[r²SCAN+rVV10 shifted to the HSE06 gap] C5H5NOS [Pna21, No. 33]: static refractive index n(0) = 1.84, high-frequency dielectric constant ε∞ = 3.38, n at 589 nm = 1.90, zero-frequency electronic birefringence Δn(0) = 0.318, birefringence value (Δn) at λ = 589 nm = 0.368, Abbe number = 18